Formula; System; Method; Greatest distance moved by a host atom under the combined influence of the cell's N atoms [Å]; E_strain of the host lattice (whole cell, due to all N atoms) [eV]
transition state for N diffusion into the ferromagnetic Co(0001) surface; the weakest-bound atom of a 10.5 N atoms/nm² adlayer (5 per cell), others kept on the surface, between its most stable site within 2.15 Å below the surface and that 2.15–4.3 Å deep; rev-vdW-DF2; 0.42; 2.01